According to r2SCAN meta-GGA, intermetallic Ca₂Ag₃Ga₂ [No. 12] has an unscreened free-carrier plasma energy ħω_p of 4.17 eV, a lowest bare plasma energy over all polarisations of 2.75 eV, a lowest plasmon energy ħω_pl of 11.39 eV, a plasmonic quality factor −ε1/ε2 at 633 nm of 0.88, a solar absorptivity of the opaque material of 32 % and a T_lum (film thickness 10 nm) of 33 %.

At the r2SCAN meta-GGA level, intermetallic Pd₆AuBi₃ [No. 12] shows a volume per atom of 19.9 Å^3/atom.

At the r2SCAN+rVV10 level, C10H18AuClCuN4O4 [C2221] shows a 5d orbital population per Au atom (occupied states) of 9.5, an occupied Au 5d band center relative to the valence band maximum of -2.92 eV, a 2p orbital population per C atom (occupied states) of 2.9, an occupied C 2p band center relative to the valence band maximum of -4.77 eV, a 2p orbital population per O atom (occupied states) of 4.7 and an occupied O 2p band center relative to the valence band maximum of -4.11 eV.

At the r2SCAN meta-GGA level, the manganese copper germanide MnCu₅Ge₂ [No. 123] shows a calculated band-gap energy of 0.00 eV.

At the r2SCAN meta-GGA level, Nb3AlC [Cmcm] shows a reflectance at a wavelength of 450 nm of 51 %, a reflectance at a wavelength of 550 nm of 51 %, a reflectance at a wavelength of 633 nm of 53 % and a reflectance at a wavelength of 650 nm of 53 %.

At the r2SCAN meta-GGA level, TiPdAl2 [P4/mmm] shows a DOS at EF of 0.34 per eV per atom.

According to r2SCAN meta-GGA, As2 Ba1 O1 Zr2 [No. 123] has a 5p orbital population per Ba atom (occupied states) of 6.0, a barycentre of the filled part of the Ba 5p band referenced to the Fermi energy of -14.60 eV, a 4d orbital population per Zr atom (occupied states) of 2.7, a barycentre of the filled part of the Zr 4d band referenced to the Fermi energy of -3.33 eV, a 4s orbital population per As atom (occupied states) of 1.7 and a barycentre of the filled part of the As 4s band referenced to the Fermi energy of -11.02 eV.

At the r2SCAN meta-GGA level, intermetallic MgIn₅Ga [No. 123] shows a reflectance at a wavelength of 450 nm of 86 %, a reflectance at a wavelength of 550 nm of 88 %, a reflectance at a wavelength of 633 nm of 87 % and a reflectance at a wavelength of 650 nm of 86 %.

At the r2SCAN meta-GGA level, intermetallic ScCoCuIn [No. 216] shows a real permittivity ε′ at 633 nm of -0.41 and a dielectric loss factor ε″ at 633 nm wavelength of 14.

At the r2SCAN+rVV10 level, Cl2 O1 Se1 [No. 14] shows an electron effective mass of 1.50 mₑ.

At the r2SCAN meta-GGA level, intermetallic Sc₂RuIn₂ [No. 139] shows a DOS at EF of 0.43 per eV per atom.

At the r2SCAN meta-GGA level, intermetallic NbCo₂Cu [No. 123] shows a resistivity–mean free path product along the worst axis of 65.1 ×10⁻¹⁶ Ω m².